First-principles data

formula & symmetry & system & method & result \\
\hline
Co$_{2}$Pt$_{5}$NiSi$_{8}$ & Cm, monoclinic & uniaxial strain ∥ [100]: -1% & DFT-PBEsol & computed band gap 0.00 eV \\
Y$_{3}$Hf$_{3}$CoHg$_{2}$ & Amm2, orthorhombic & under uniaxial strain of -2.4% in the [010] direction, other dimensions fixed & DFT-PBEsol & mean distance to the nearest neighbour 2.801 Å; shortest distance from Co to its first shell of neighbours 2.494 Å; longest distance from Co to its first shell of neighbours 2.949 Å \\
NaLaCrO$_{4}$ & P4/nmm, tetragonal & - & PBE+U & largest spin moment on one atom 2.080 μB \\
GeSiO$_{4}$ & P2, monoclinic & uniaxial strain ∥ [001]: -1% & DFT-r2SCAN & longest distance from O to its first shell of neighbours 1.742 Å; mean transverse strain 0.199 % \\